Computed values

Solute Mg atoms in TiSi in Pnma, no. 62 (chemical potentials bounded by the elemental phases or spontaneous vacancy formation, competing compounds not considered) was studied in r²SCAN (remark: not checked against measurements), where its activation energy for interstitial diffusion at equilibrium under Ti-rich conditions, referenced to the most stable site equals 6.28 eV and its activation energy for interstitial diffusion at equilibrium under Si-rich conditions, referenced to the most stable site equals 6.56 eV.